Hf(SeO$_3$)$_2$ in P$\bar{3}$ | HSE06 | calculated band gap: 5.20 eV
LaBO3 in Pmma | HSE06 | calculated band gap: 6.19 eV
TiTaIrPtSi2 in Pmm2 | HSE06 | calculated band gap: 1.19 eV
Ba2SiAs4 in I-42d | r2SCAN | calculated band gap: 0.90 eV